Calculated properties

compound & symmetry & method & mean atomic volume [Å³ per atom] \\
\hline
Y2Pt10Zn3Ga & Amm2 & PBEsol & 15.5 \\